Ba2LaRuO6 (P-1), Lu substituting for Ba, 1 in 6; AM05 (remark: not the ground state; doubtful: it includes the strain energy of another functional's geometry); substitution energy -0.32 eV
Y4ZnC2Bi (P-6m2, hexagonal), Zr_Y (site 2 of 2), 1-in-16 replacement; optB88-vdW (remark: doubtful: it includes the strain energy of another functional's geometry); substitution energy -0.20 eV
Heusler LiNi2Ge (Fm-3m), Pt substituting for Ni, 1 in 16; DFT-PBEsol; substitution energy -0.30 eV
YScN2 (Cmmm, orthorhombic), P_N (site 4 of 4), 1-in-24 replacement; MACE-MPA-0 (machine-learned potential); substitution energy 2.28 eV
ordered Cs0.5K0.5O (C2/c, monoclinic), Ca_K, 1-in-8 replacement; r²SCAN+D3(BJ); substitution energy -0.40 eV
Sr3Pd (Cmcm, orthorhombic), Ca_Sr (14-fold site), 1-in-18 replacement; DFT-HSE06; substitution energy 0.00 eV
chalcopyrite AgGaSe2 (I-42d, tetragonal), Zn_Ga, 1-in-10 replacement; DFT-HSE06 (remark: doubtful: it includes the strain energy of another functional's geometry); substitution energy 1.11 eV
AuCoS2 (P2/c, monoclinic), Pb_Au, 1-in-8 replacement; DFT (LDA) (remark: doubtful: it includes the strain energy of another functional's geometry); substitution energy -0.08 eV
LaZn2GaGe (Cmme, orthorhombic), Ni_Ge, 1-in-6 replacement; DFT-HSE06; substitution energy 0.54 eV
SrAg2Si2 (I4/mmm, tetragonal), Y_Sr, 1-in-5 replacement; DFT-r2SCAN; substitution energy -0.50 eV
Zr4FeCo (I422, tetragonal), Hf_Zr, 1-in-16 replacement; DFT-HSE06; substitution energy -0.04 eV
Mn2Cr3GaS8 (R-3m, rhombohedral), Fe_Mn, 1-in-4 replacement; WC (remark: doubtful: it includes the strain energy of another functional's geometry); substitution energy 0.70 eV
LaTaN2O (Fmm2), Si substituting for N (6-fold site), 1 in 16; r²SCAN+SOC (remark: doubtful: it includes the strain energy of another functional's geometry); substitution energy 6.49 eV
Al6P2As3Sb (Pm, monoclinic), S_P (site 2 of 2), 1-in-8 replacement; r²SCAN+SOC (remark: doubtful: it includes the strain energy of another functional's geometry); substitution energy 0.53 eV
Ir5Sn7 (I4mm, tetragonal), Pt_Ir (9-fold site), 1-in-15 replacement; DFT-PBEsol; substitution energy -0.38 eV
CsAgO (I4/mmm, tetragonal), Ni_Ag, 1-in-12 replacement; DFT-PBEsol; substitution energy -0.11 eV